Calculated properties

We ran DFT (r2SCAN) on an O atom (bonded to 1 In, 1 Ga and 2 Zn; 3.85 Å from the defect) at an O vacancy holding two H (charge 0; as two H on metals; the missing O was bonded to 1 In and 2 Ga; nearest metals Ga at 2.0 Å, Ga at 2.0 Å, In at 2.4 Å, Zn at 2.9 Å and Zn at 3.0 Å) in InGaZnO4 in the amorphous state (remark: such values missed their lab check; a learned potential made the glass) and found that its C_Q (e²qQ/h) of ¹⁷O is -2.28 MHz and its ηQ is 0.53.